LiLuW2O8 in P2/c | DFT-r2SCAN | E_hull: 0.0 meV/atom | cohesive energy (E_coh): 6.45 eV per atom | crystal density: 7.89 g/cc | energy of formation including the spin-orbit interaction: -2.726 eV per atom
Na3Tl3CoF8 in R-3m | r2SCAN+U | electron density-of-states effective mass: 0.55 m_0 | electron effective density of states (Nc) at 300 K: 1e+19 per cm³ | CB1–CB2 separation within the CBM spin channel: 1.12 eV | separation between the spin-up and spin-down conduction band minima: 0.01 eV | hole mass: 19 m_0 | mdh*: 13 m_0